DFT results

With PBEsol ΔSCF on r2SCAN+rVV10 geometries, we obtain for a surface Hf atom (bonded to 5 O and N, and to Cl of the adsorbate; 1.2 Å below the adsorbate-free surface's top heavy atom) beside reacted HCl (split into Cl (on Hf) and H (on O)) on aminated (001)-oriented monoclinic HfO₂ with surface densities of 3.8 nm⁻² for bridging NH₂ and 3.8 nm⁻² for bridging OH (θ = 0.95 nm⁻²) (remark: its lab check passed, but had no case like this; the surface is metastable, as it has a lower form; other products may be lower; less sure for a transition metal in a compound) a Hf 4f7/2 relative binding energy (substrate line set to zero) of 0.17 eV.